DFT-r2SCAN gives Ni substituting for Pt (site 1 of 4) in Pt9Zn2Sn [P4/mmm] (1 in 18) a substitutional energy of 0.24 eV. AM05 gives Zr2VCN2 [Imm2] an electronic DOS in a window of about ±0.2 eV centered on the Fermi energy of 0.488 states/eV per atom. DFT-HSE06 gives a (0001)-oriented slab of TaNi₃ intermetallic (approx. thickness 13 Å, Co instead of the outermost Ni) a largest single-site spin moment (m_max) of 1.432 Bohr magnetons. DFT-r2SCAN gives Hf substituting for Ti (3-fold site) in Ti2W2C3 [R3m] (1 in 8) a lattice constant a of 3.065 angstrom, a c-axis lattice parameter of 29.75 angstrom, an avg. dopant–NN distance (3 neighbors) of 2.175 angstrom and a relative change in mean atomic volume of 1.486 %. DFT-r2SCAN predicts that TiMg₂GeN₄ [Pmn2₁] has a volume per atom of 12.1 A^3/atom. MS-PBEl gives a P dopant on a Te site in lanthanum bismuth telluride La₂BiTe [R3̄m] (on 1 of 7 sublattice sites) an electronic DOS in a window of about ±0.4 eV centered on the Fermi energy of 0.438 states/eV per atom. MACE-MPA-0 (machine-learned potential) gives SnGa₂Al₃La₃O₁₄ [P321] an elastic stiffness c44 of 45.07 GPa, a Γ-point frequency of the computational cell's topmost phonon branch of 754.7 cm^-1, a formation energy referenced to the P321 phases of La₃Ga₅SnO₁₄ and La₃Al₅SnO₁₄ of 6.508 meV atom⁻¹, a Voigt-Reuss-Hill Poisson ratio ν_VRH of 0.356, a longitudinal wave velocity of the polycrystalline aggregate of 5.800 km/s and a v_t (polycrystal) of 2.743 km/s. DFT-r2SCAN predicts that the (110) surface of V4Mo4Cr [I4/mmm] (19.2 Å film) has a surface formation energy of 2.76 J/m2. DFT-r2SCAN gives CdPbSTe [R3m] a lattice constant a of 4.245 angstrom, a c-axis lattice parameter of 20.90 angstrom, a calculated density of 7.320 g/cm³, a mean nearest-neighbour distance of 2.917 angstrom and a minimum nearest-neighbour distance of 2.784 angstrom. DFT-r2SCAN gives Lu substituting for Ba in BaTiO3 [Amm2] (25% Lu) a lattice constant a of 3.932 angstrom and a lattice parameter b of 5.626 angstrom. vdW-DF2 predicts that the (110) facet of Ir₂CoPt intermetallic [P4mm] (slab thickness = 7.6 Å) (remark: doubtful) has a net spin moment of 0.37 μB/atom. DFT-PBEsol gives a neutral vacancy on the Se sublattice (next to 2 Mg, 3 Na and 1 Zr) in sodium magnesium zirconium selenide Na₂MgZrSe₄ [P2/m] (32-atom cell, μ_i = μ_i(pure element)) an energy of formation of 2.81 eV. PBEsol+D3 predicts that a neutral vacancy on the Cd sublattice in magnesium cadmium zinc oxide Mg₂CdZnO₄ [P4/mmm] (32-atom supercell) (remark: doubtful: the moment doesn't fit the electron count, so bands are partly filled on this k-mesh) has a net spin magnetization integrated over the cell of 1.027 Bohr magnetons and a largest single-site spin moment (m_max) of 0.186 Bohr magnetons. DFT-HSE06 predicts that the (112̄0) facet of AlBN₂ [R3m] (slab thickness = 4.3 Å) has an ionization potential (IP) of 5.55 eV. SevenNet-0 (machine-learned potential) gives an As dopant on a Ti site in B11 AuTi (on 1 of 16 sublattice sites) a substitutional energy of 0.78 eV. DFT-HSE06 gives GdPdSb [P63mc] a calculated band gap of 0.00 eV. r²SCAN+D3(BJ) gives a freestanding sheet of silver(II) triflate [P1̄] (layer number N = 1) a mean nearest-neighbour distance of 1.437 angstrom, a geometric thickness (center to center of the outermost atoms) of 8.265 angstrom, a lattice constant a of 4.891 angstrom and a lattice parameter b of 5.051 angstrom. DFT-r2SCAN gives the (110) facet of cesium bismuth nitride CsBiN [C2/m] (slab thickness = 9.2 Å) an electron work function of 1.99 eV. PBEsol+U gives a Cr dopant on a Sn site in lanthanum stannate pyrochlore (on 1 of 8 sublattice sites) a net spin magnetization integrated over the cell of 2 Bohr magnetons and a largest single-site spin moment (m_max) of 2.074 Bohr magnetons. MACE-MPA-0 (machine-learned potential) predicts that a Ni dopant on a Fe site (site 2 of 3) in iron cobalt germanide Fe₂Co₃Ge [P3̄m1] (on 1 of 12 sublattice sites) has a substitutional energy of 0.35 eV. MACE-MPA-0 (machine-learned potential) predicts that Ti4AgAu5 [Cmmm] has a volume per atom of 17.3 A^3/atom. DFT-PBEsol predicts that a neutral As-on-Al antisite (site 3 of 5) in ordered In₀.₁₂₅Al₀.₈₇₅As [Pmm2] (32-atom supercell) has a calculated energy of the lowest unoccupied state relative to the highest occupied state of 0.000 eV. PBEsol+DMFT gives the (112̄0) facet of vanadium molybdenum chromium nitride VMo₂CrN₄ [P3m1] (slab thickness = 4.2 Å) a maximum long-time d-shell magnetic moment in the paramagnetic phase of 0.736 Bohr magnetons, a max. instantaneous d moment of 2.074 Bohr magnetons and a quasiparticle mass renormalisation of 1.440. SevenNet-l3i5 (machine-learned potential) predicts that a Ca dopant on a Sr site in SrGeOSe₂ [P2₁2₁2₁] (on 1 of 8 sublattice sites) has a substitutional energy of 0.34 eV.